Cu2CdGeSeSTe2 (space group Cm) | PBEsol | energy of formation: -0.23 eV per atom
Cu2ZnGeTe4 (space group I-4) | PBEsol | energy of formation: -0.14 eV per atom
Tl2NaIrF6 (space group Fm-3m) | r2SCAN | energy of formation: -2.09 eV per atom
BaSrBiBr (space group R-3m) | PET-OMAD-S (machine-learned potential) | energy of formation: -1.45 eV per atom
ZnHg3SeTe3 (space group R3m) | r2SCAN | energy of formation: -0.30 eV per atom
GaAlB2As2P2 (space group Pm) | r2SCAN | energy of formation: -0.16 eV per atom
Y2GaAl (space group Fm-3m) | PBEsol | energy of formation: -0.53 eV per atom
Ag3PS4 (space group Pmn21) | PBEsol | energy of formation: -0.20 eV per atom
MgPt6Cu (space group Fm-3m) | PBEsol | energy of formation: -0.33 eV per atom
La2Y2BiSb (space group Imma) | GAM | energy of formation: -0.53 eV per atom
MnPtSe4 (space group P-1) | LDA (remark: doubtful: it includes the strain energy of another functional's geometry) | energy of formation: -0.28 eV per atom
TiSi5C6 (space group P3m1) | AM05 | energy of formation: -0.18 eV per atom